[r²SCAN] tetragonal DyNi₂Ge₂ (100) surface [I4/mmm, No. 139], 4.0 Å film: electronic DOS in a window of about ±0.2 eV centered on the Fermi energy = 1.033 states/eV per atom, spin polarisation near the Fermi level = -40.00 %, max. atomic spin moment m_s = 4.614 μ_B
[LDA] hexagonal LaRu [P6₃/mmc, No. 194] (remark: doubtful): electronic DOS in a window of about ±0.4 eV centered on the Fermi energy = 0.614 states/eV per atom
[r²SCAN] tetragonal MgRu₂Ge₂ [P4/mbm, No. 127], Fe atom occupying a Ru lattice site, 1 in 12: electronic DOS in a window of about ±0.4 eV centered on the Fermi energy = 0.375 states/eV per atom
[PBEsol] tetragonal Zr₃In₂Al [P4/mmm, No. 123]: V/N = 20.4 Å³/atom
[PET-OMat-S (machine-learned potential)] DyCo2Ge2 [I4/mmm]: formation energy from the elements = -0.61 eV atom⁻¹
[PBEsol] Ca3Cu4Ga4 [I-43m], Zn substituting for Cu, 1 in 16: electronic DOS in a window of about ±0.4 eV centered on the Fermi energy = 0.437 states/eV per atom
[mBEEF] tetragonal YGa₆AlN₈ [P-42m, No. 111], neutral antisite Al on the Ga sublattice (site 1 of 3), 32-atom cell: calculated largest gap near E_F = 2.260 eV, calculated HOMO-LUMO energy gap ΔE_HL = 2.260 eV
[HSE06] orthorhombic Sr₂Ag₄Te₃S [Amm2, No. 38]: V/N = 26.5 Å³/atom
[DSH] trigonal Hf₃Sn₂S₃Se₇ [P3m1, No. 156]: calculated largest gap near E_F = 1.449 eV, calculated HOMO-LUMO energy gap ΔE_HL = 1.449 eV
[HSE12s] NiTa₂S₆, neutral vacancy on the S sublattice (next to 1 Ni) in a sheet, 27-atom cell: max. atomic spin moment m_s = 0.872 μ_B
[PBEsol] monoclinic YAgAl₂ [C2/m, No. 12], neutral vacancy on the Al sublattice, 36-atom cell, from the pure elements: formation enthalpy = 1.85 eV
[optPBE-vdW] WC-type RuB (11-20) surface, 9.9 Å film: E_surf = 3.08 J/m2
[HSE06] triclinic Ga₇AlN₅As₃ [P1, No. 1], P atom occupying a N lattice site (site 3 of 5), 1 in 10: electronic DOS in a window of about ±0.4 eV centered on the Fermi energy = 0.050 states/eV per atom
[PBEsol] ThCr2Si2-type BaRu₂As₂ (101) surface [I4/mmm, No. 139], 11.8 Å film: electronic DOS in a window of about ±0.2 eV centered on the Fermi energy = 0.651 states/eV per atom
[r2SCAN+D3(BJ)] rhombohedral Bi₂S₂Te [R3m, No. 160]: m_h* (harmonic average over directions) = 0.662 m_0
[r²SCAN] rhombohedral Li₃MoO₃F₃ [R3, No. 146], neutral vacancy on the Li sublattice (site 2 of 3), 40-atom cell: mean radial displacement of the defect's first coordination shell (positive outward) = 0.113 Å, largest atomic shift in the host crystal = 0.134 Å
[r²SCAN] tetragonal Ba₉SrCa₂ [P4/mmm, No. 123], neutral antisite Sr on the Ba sublattice (site 2 of 4), 24-atom cell: mean radial displacement of the defect's first coordination shell (positive outward) = -0.032 Å, largest atomic shift in the host crystal = 0.052 Å
[PBEsol] wurtzite BP [P6₃mc, No. 186], neutral vacancy on the B sublattice, 36-atom cell: calculated largest gap near E_F = 0.431 eV, calculated HOMO-LUMO energy gap ΔE_HL = 0.000 eV [measured: undoped BP (adamantine, F-43m): band gap = 2.0 eV (300 K)]
[MACE-MPA-0 (machine-learned potential)] MnCo3B2 [Fmm2]: V/N = 8.7 Å³/atom
[PBEsol] monoclinic BaHfP₂O₈ [C2/m, No. 12]: CBM effective mass = 1.10 m_0
[HSEsol] cubic CuSn₂ (111) surface [Fm-3m, No. 225], 11.1 Å film (remark: doubtful): electronic DOS in a window of about ±0.2 eV centered on the Fermi energy = 0.428 states/eV per atom
[rMS-RPBEl] monoclinic Fe₉Al₁₅O₃₂ [C2/m, No. 12], N atom occupying an O lattice site (site 11 of 12), 1 in 32 (remark: not the ground state): electronic DOS in a window of about ±0.4 eV centered on the Fermi energy = 0.219 states/eV per atom, spin polarisation near the Fermi level = -99.11 %, net spin magnetic moment per cell = 38 μ_B, max. atomic spin moment m_s = 3.826 μ_B
[PBEsol] rhombohedral Ir₂CoGa₄ [R-3m, No. 166], neutral antisite Co on the Ga sublattice (13-fold site), 28-atom cell, from the pure elements: formation enthalpy = 1.33 eV
[PBEsol] tetragonal PtNiSi (100) surface [P4/nmm, No. 129], 12.4 Å film: E_vac − E_F = 4.98 eV
[LDA] tetragonal La₂ZnN₂ [I4/mmm, No. 139], C atom occupying a N lattice site, 1 in 10 (remark: doubtful: the cells may differ in a second way, such as a distortion that only some of them made, so their differences needn't come from the stated change): electronic DOS in a window of about ±0.4 eV centered on the Fermi energy = 0.273 states/eV per atom
[r²SCAN] orthorhombic Pb₅SSe₂Te₂ [Imm2, No. 44]: a-axis lattice constant = 4.434 Å, length of lattice vector b = 6.314 Å, unit-cell edge length c = 22.21 Å, volumetric mass density = 7.910 g/cm³, ⟨d_NN⟩ = 3.077 Å, shortest nearest-neighbor distance = 2.996 Å
[HSE06] orthorhombic PbCN₂ [Pnma, No. 62], isolated sheet, 2 layers: IP = 4.98 eV
[r2SCAN+rVV10] Ni5Cu6 [C2/m], (100) surface, 12.2 Å film: E_vac − E_F = 4.67 eV
[r²SCAN] tetragonal Mn₂Pt₉Sn [P4/mmm, No. 123]: electronic DOS in a window of about ±0.4 eV centered on the Fermi energy = 0.654 states/eV per atom, spin polarisation near the Fermi level = 17.89 %, max. atomic spin moment m_s = 4.171 μ_B
[PBEsol] hexagonal Pt₁₃Ag₃ [P-6m2, No. 187]: a-axis lattice constant = 5.535 Å, unit-cell edge length c = 9.211 Å
[PBEsol] orthorhombic LaYRu₂Zn [Imm2, No. 44], neutral vacancy on the Y sublattice, 30-atom cell: electronic DOS in a window of about ±0.4 eV centered on the Fermi energy = 0.697 states/eV per atom
[PBEsol] monoclinic Pb₂SeO₄F₂ [C2/c, No. 15]: V/N = 15.0 Å³/atom